First-principles data

An O atom (bonded to 3 Si at 1.80 to 1.86 Å; 1.8 Å from the defect's centre; 2.1 Å into the amorphous Si3N4 from the interface) at a Si dangling bond (backed by three N) (charge +1; 2.0 Å into the amorphous Si3N4 from the interface) in a stack of SiO2 over Si3N4 (model #2) was studied in r2SCAN ΔSCF on HSE06 geometries (remark: atoms' shifts narrowly missed their lab check; one small model of the interface), where its XPS binding-energy shift of O 1s from the same atom's defect-free value equals 2.14 eV. An O atom (neighbours Ga at 1.86 Å (which has 4 O), Ga at 1.89 Å (4 O), Zn at 1.96 Å (4 O); 3.16 Å from the defect) at an O vacancy (charge +2; the missing O was bonded to 2 Ga and 1 Zn; nearest metals Zn at 2.7 Å, Ga at 2.7 Å, Ga at 3.1 Å, Zn at 3.7 Å and Ga at 3.8 Å) in amorphous Ga-Zn oxide (Ga:Zn = 1:1) was studied in LAK ΔSCF on r2SCAN geometries (remark: not checked against measurements; a learned potential made the glass; without the cell's charged background, about 0.2 eV higher per unit of positive charge), where its O 1s core-level shift (CLS) from the mean O binding energy in the pristine film equals 0.71 eV. An O atom (neighbours Ga at 1.86 Å (which has 4 O), Ga at 1.90 Å (5 O), Ga at 1.90 Å (5 O); 2.41 Å from the defect) at interstitial H (charge -1; as H on metal; nearest metals Ga at 1.5 Å, Ga at 1.8 Å, Ga at 3.0 Å, Ga at 3.1 Å and Ga at 3.2 Å) in a-Ga-Zn-O (cation ratio Ga:Zn = 5:1) was studied in r2SCAN ΔSCF (remark: not checked against measurements; a learned potential made the glass; usually not the lowest form at this charge; without the cell's charged background, about 0.2 eV higher per unit of positive charge), where its O 1s core-level shift (CLS) from the mean O binding energy in the pristine film equals -0.59 eV. Within HSE06 ΔSCF on r2SCAN geometries, the complex formed by the O self-interstitial and a W dopant on a Hf site (O_i–W_Hf) in monoclinic hafnium zirconium oxide (HfZrO4) in No. 7 (polar orthorhombic phase, Hf and Zr in alternate (001) planes, charge 0, on the O site with 2 Hf at 2.04 to 2.13 Å and 1 Zr at 2.17 Å, atom: O with 1 W at 1.84 Å, 1 O at 2.29 Å and 2 Zr at 2.39 to 2.40 Å, part of the defect) (remark: such values missed their lab check) is found to have an O 1s XPS chemical shift vs. the mean of all oxygen sites in the defect-free crystal of -0.07 eV.